Calculated properties

Within r2SCAN+D3(BJ), a sheet of Hf2TiSnS8 in C2/m (1 layer) is found to have a conduction-band effective mass of 0.43 m_e. HfSn2SiO8 in Immm was studied in WC (remark: doubtful: it includes the strain energy of another functional's geometry), where its ΔHf equals -2.30 eV per atom. Co2AuCuSn4 in P-3m1 was studied in HSE (remark: doubtful: it includes the strain energy of another functional's geometry), where its ΔHf equals 0.09 eV per atom. Within PBEsol+DMFT, Ti substituting for Zr (8-fold site) in Zr5MnSb3 in P63/mcm (1 in 20) is found to have a long-time d-shell moment in the paramagnet (maximum over sites) of 3.072 Bohr magnetons and a max. instantaneous d moment of 3.352 Bohr magnetons. Within GGA-PBEsol, the (11-20) surface of HgSnS in P3m1 (3.9 Å film) is found to have a calculated VBM–CBM gap of 1.15 eV. Within r²SCAN, Rb3Tl3Cl2Br4 in Cm (remark: doubtful) is found to have a direction-averaged hole mass mh (harmonic mean) of 1.756 m_e. Within SCAN+rVV10, La4PtSeS2 in P2/m is found to have a DOS near EF (about ±0.4 eV) of 0.644 states/eV per atom. A Ni-on-Mn substitution (next to 6 Mn and 8 V) in V2Mn3Al in P4/mmm (1 out of 12) was studied in SevenNet-l3i5 (machine-learned potential), where its substitution energy equals -0.01 eV. Within HISS, a (100)-oriented surface of Ti4N3 in I4/mmm (d_slab = 10.4 Å) is found to have a calculated VBM–CBM gap of 0.00 eV. A Ge-on-In substitution in Co4InSe8 in F-43m (1 out of 4) was studied in GGA-PBEsol, where its DOS near EF (about ±0.4 eV) equals 0.592 states/eV per atom. The (110) surface of Cu2HgGeS2Se2 in Fmm2 (5.6 Å film) was studied in GGA-PBEsol, where its electron affinity (EA) equals 4.92 eV. Sr substituting for Ti (11-fold site) in Ti in P6/mmm (1 in 36) was studied in HSE, where its DOS near EF (about ±0.4 eV) equals 0.642 states/eV per atom. Within GGA-PBEsol, a (010)-oriented surface of sodium nickel oxide (NaNiO2) in Pmmn (d_slab = 4.5 Å) is found to have a vacuum work function of 3.98 eV. Within PET-OMat-S (machine-learned potential), Mg4SnSb in P4/mmm is found to have an elastic constant C44 of 1.82 GPa, a Hill-averaged Poisson ratio of 0.467, a polycrystalline longitudinal sound velocity of 3.439 km/s, a polycrystalline shear wave velocity of 0.862 km/s and a ΘD (elastic) of 97.51 K. Within r²SCAN, a (11-20)-oriented surface of Ba2CaBiO6 in R-3 (d_slab = 6.1 Å) is found to have a mean nearest-neighbour distance of 2.187 Å, a geometric slab thickness excluding atomic radii of 5.215 Å and a shortest interatomic distance d_min of 2.030 Å. A Fe-on-Ge substitution in Hf2Ge in I4/mcm (1 out of 8) was studied in GGA-PBEsol, where its DOS near EF (about ±0.4 eV) equals 0.750 states/eV per atom. A (100)-oriented surface of TiPd3 in I4/mmm (d_slab = 5.8 Å) was studied in DFT-LDA, where its calculated VBM–CBM gap equals 0.00 eV. A freestanding sheet of ruthenium monosulfide (RuS) in P4/nmm (4-layer) was studied in DFT-LDA, where its DOS near EF (about ±0.2 eV) equals 0.319 states/eV per atom. A sheet of MoReS3Te in Pmn21 (1 layer) was studied in rVV10, where its ΔHf equals -0.37 eV per atom. A Ba-on-Ce substitution (21-fold site) in CeNiB4 in I4/mmm (1 out of 4) was studied in TM (remark: doubtful: it includes the strain energy of another functional's geometry), where its substitution energy equals 3.15 eV. Within GGA-PBEsol, a (10-10)-oriented surface of TaMo2N3 in P-31m (d_slab = 12.9 Å) is found to have an E_surf of 2.79 J m-2. A neutral Zr monovacancy in a sheet of ZrVTe4 (calculated in a cell of 36 atoms) was studied in GGA-PBEsol, where its vacuum work function equals 4.92 eV. A freestanding sheet of InGeTe3 in P-31m (1 layer thick) was studied in PET-OMat-S+D3(BJ) (machine-learned potential), where its energy of cleavage equals 0.32 J m-2. SbNO in Cc was studied in GGA-PBEsol, where its volume per atom equals 20.1 A^3/atom. Within mBEEF, Pd5Se2 in C2/c (remark: doubtful: it includes the strain energy of another functional's geometry) is found to have a ΔHf of -0.19 eV per atom. Within MS0, Rh2CoAl4 in P4/mmm is found to have a DOS near EF (about ±0.4 eV) of 0.405 states/eV per atom. Within r²SCAN, neutral H at an interstitial site in Mg3MoO6 in R-3 (40 atoms per supercell, pure elements as reference) is found to have a ΔEf of 0.31 eV. A (11-20)-oriented surface of Ta4GaGeC2 in P-6m2 (d_slab = 6.3 Å) was studied in r2SCAN+SOC, where its DOS near EF (about ±0.2 eV) equals 0.459 states/eV per atom. ordered Al1.5Ga0.5GeO5 in Cm was studied in GGA-PBEsol, where its volume per atom equals 10.2 A^3/atom. Within HSE, a C-on-O substitution (next to 2 Ga and 1 Ta) in wolframite-type gallium tantalate in P2/c (3.12% C-doped) is found to have an a of 4.573 Å, a lattice parameter b of 5.644 Å, a unit cell dimension c of 4.990 Å, an average of the 3 shortest interatomic distances from the doping site of 1.844 Å and a change in cell volume per atom of 1.283 %. Within TASK, Mg3HfTiMnN6 in C2 is found to have a direction-averaged hole mass mh (harmonic mean) of 0.603 m_e and a maximum site-projected spin moment of 3.238 Bohr magnetons. Within r²SCAN, a neutral H monovacancy in a sheet of LiH2N (48 atoms per supercell, pure elements as reference) is found to have a ΔEf of 2.35 eV.